Simulation summary

crystal & space group & system & method & remark & workfunction [eV] \\
\hline
CrRu3 & P-6m2 & (11-20) surface, 8.0 Å film & PBEsol & - & 4.47 \\
Ba2IrO3 & Immm & (001) surface, 13.3 Å film & PBEsol & - & 1.62 \\
CoGeHf & Pnma, No. 62 & (100) surface, slab thickness = 6.4 Å & HSE06 & - & 4.65 \\
CoAlGe & P4/nmm & (100) surface, 11.7 Å film & SOGGA & doubtful: the differences between the cells may be largely numerical noise or rounding & 4.74 \\
MoW2 & I4/mmm, No. 139 & (001) surface, slab thickness = 9.4 Å & r²SCAN+SOC & - & 4.12 \\
Au3Ag7 & C2/m & (100) surface, 14.4 Å film & HSE06 & - & 4.34 \\
BiSbSnZn & - & film with its surfaces parallel to the (11-20) planes, ≈9-Å-thick layer, indices in the ordered crystal's lattice basis & r2SCAN & - & 4.41 \\
Cu2ZnZr & Fm-3m, No. 225 & (110) surface, slab thickness = 4.3 Å & WC & - & 3.98 \\
Mo2NbS2Se4 & Cm, No. 8 & two-dimensional crystal, 1L & HSE06+D3(BJ) & - & 5.70 \\
MgNiIn & Pnma & (100) surface, 12.8 Å film & LDA & - & 3.98 \\
InNi2U2 & P4/mbm, No. 127 & (100) surface, slab thickness = 7.4 Å & r2SCAN & doubtful: the cell isn't fully relaxed & 3.03 \\
Sn (elemental tin) & - & film with its surfaces parallel to the (110) planes, thickness of about 8 Å, with substitution of the outermost Sn by Si & HSE06 & - & 4.01 \\
Sc3TiIr4 & P4/mmm & (110) surface, 4.4 Å film & HSE06 & - & 3.93 \\
SrIn2Bi & Pmmn & (100) surface, 7.3 Å film & HSE06 & doubtful & 2.58 \\
CoMoRu4 & P-6m2, No. 187 & (11-20) surface, slab thickness = 6.7 Å & PBEsol & - & 4.44 \\
AuPd2 & C2/c, No. 15 & (001) surface, slab thickness = 11.6 Å & r2SCAN & - & 5.39 \\
BLa2Pd6 & R-3m, No. 166 & (0001) surface, slab thickness = 20.5 Å & HSEsol & - & 3.90 \\
AgF12Ta2 & P-1, No. 2 & two-dimensional crystal, N = 2 layers & r²SCAN+SOC & - & 8.84 \\
Ag4Cu & R-3m, No. 166 & (0001) surface, slab thickness = 11.4 Å & LDA & - & 4.91 \\
Cu4Ge2Mn3 & - & film with its surfaces parallel to the (10-10) planes, ~12 Å thick, indexed on the ordered crystal's axes, outermost Cu replaced by Ni & r2SCAN & - & 4.41 \\
Sc2MnC2 & C2/m & (010) surface, 9.3 Å film & SOGGA & - & 3.74 \\
SnTi2 & Cmcm, No. 63 & (001) surface, slab thickness = 8.9 Å & r2SCAN & - & 4.21 \\
Ir4Co & - & (0001) film, about 11 Å thick ({111} on the underlying cubic axes), with Pt for the outermost Ir & LDA+SOC & - & 5.92 \\
Ga2Sc2Zr & - & film with its surfaces parallel to the (101) planes, ~12 Å thick, indexed on the ordered crystal's axes, outermost Ga replaced by Al & r2SCAN & - & 3.42 \\
AlAu2 & Cmc2_1, No. 36 & (010) surface, slab thickness = 8.8 Å & HSE06 & - & 4.66 \\
Ag3Au2Zn6 & C2/m, No. 12 & (100) surface, slab thickness = 18.7 Å & r2SCAN & - & 4.37 \\
Al2RhRu & Fm-3m, No. 225 & (110) surface, slab thickness = 6.3 Å & HSEsol & - & 4.79 \\
CNTi2W2 & I-4m2, No. 119 & (100) surface, slab thickness = 6.3 Å & HSE06 & - & 4.00 \\
AuPd2Zr & I4/mmm, No. 139 & (100) surface, slab thickness = 6.0 Å & SCAN+rVV10 & - & 4.40 \\
Ga5SnTi4 & P4/m, No. 83 & (110) surface, slab thickness = 4.5 Å & PBEsol & - & 3.78 \\
CoCrMnSi & F-43m, No. 216 & (110) surface, slab thickness = 4.0 Å & PBEsol & doubtful & 4.73 \\
CrNTi & P4/nmm, No. 129 & (100) surface, slab thickness = 5.9 Å & r2SCAN & doubtful & 3.63 \\